First-principles data

Task: estimate the PBE0-D3(BJ)//ωB97X-D3(BJ) result for the gas-phase ion-pair formation e⁻ + RhMe2 → RhMe⁺ + CH3⁻ + e⁻ (remark: not checked against measurements).
Answer: thermochemical reaction threshold ΔE(0 K) 10.29 eV

Q: What does B2GP-PLYP-D3(BJ)//ωB97X-D3(BJ) give for the gas-phase dissociative ionization e⁻ + ZnMe(OSiMe3) → ZnMe + OSiMe3⁺ (rearranged) + 2 e⁻ (remark: not checked against measurements)?
A: The thermochemical reaction threshold ΔE(0 K) is 10.59 eV.

Q: What does ωB97M-V//ωB97X-D3(BJ) give for the gas-phase dissociative electron attachment e⁻ + SiMe2(CF3) → SiMe(CF3)⁻ + CH3 (remark: not checked against measurements)?
A: The thermochemical reaction threshold ΔE(0 K) is 1.34 eV.

Q: What does PBE0-D3(BJ)//ωB97X-D3(BJ) give for the SiH(NCO) + H⁻ channel of DEA to gaseous SiH$_{2}$(NCO) (remark: not checked against measurements)?
A: The thermochemical reaction threshold ΔE(0 K) is 2.02 eV.

Task: estimate the ωB97M-V//ωB97X-D3(BJ) result for the gas-phase ion-pair formation e⁻ + Mo(OMe)4 → Mo(OMe)3⁺ + OCH3⁻ + e⁻ (remark: not checked against measurements; a ground state's spin is unsure).
Answer: thermochemical reaction threshold ΔE(0 K) 8.10 eV

Q: What does CCSD(T)//ωB97X-D3(BJ) give for the gas-phase dissociative electron attachment e⁻ + HfMeCl3 → HfCl3 + CH3⁻ (remark: not checked against measurements)?
A: The thermochemical reaction threshold ΔE(0 K) is 3.28 eV.

Q: What does PBE0-D3(BJ)//ωB97X-D3(BJ) give for the gas-phase dissociative electron attachment e⁻ + TeO3 → TeO2 + O⁻ (remark: not checked against measurements)?
A: The thermochemical reaction threshold ΔE(0 K) is 0.40 eV.

Task: estimate the r2SCAN-D4//ωB97X-D3(BJ) result for Cl atom elimination from PCl$_{5}$ upon gas-phase electron capture to leave the PCl$_{4}$⁻ anion (remark: not checked against measurements).
Answer: thermochemical reaction threshold ΔE(0 K) -1.31 eV

Task: estimate the ωB97M-V//ωB97X-D3(BJ) result for the gas-phase ion-pair formation e⁻ + SnCpCl3 → SnCl3⁻ + Cp⁺ + e⁻ (remark: not checked against measurements).
Answer: thermochemical reaction threshold ΔE(0 K) 6.43 eV

Q: What does ωB97M-V//ωB97X-D3(BJ) give for the gas-phase EI fragmentation LaCl$_{3}$ + e⁻ → [LaCl$_{2}$]⁺ + Cl + 2e⁻ (remark: not checked against measurements)?
A: The thermochemical reaction threshold ΔE(0 K) is 11.25 eV.

Task: estimate the B2GP-PLYP-D3(BJ)//ωB97X-D3(BJ) result for the electron-induced dipolar dissociation of gaseous CF$_{3}$CH=CHCF$_{3}$ into H⁻ and CF$_{3}$CHCCF$_{3}$⁺ (parent molecule: (E)-1,1,1,4,4,4-hexafluoro-2-butene) (remark: not checked against measurements).
Answer: thermochemical reaction threshold ΔE(0 K) 14.17 eV

Task: estimate the B2GP-PLYP-D3(BJ)//ωB97X-D3(BJ) result for the electron-induced dipolar dissociation of gaseous C$_{6}$F$_{12}$O into F⁻ and rearranged CF$_{3}$CF$_{2}$C(O)C(CF$_{3}$)$_{2}$⁺ (parent molecule: perfluoro(2-methyl-3-pentanone)) (remark: not checked against measurements).
Answer: thermochemical reaction threshold ΔE(0 K) 9.03 eV